Computed values

- GaB3N4 [P-43m]: PET-OMAD-S (machine-learned potential) volume 7.1 A^3/atom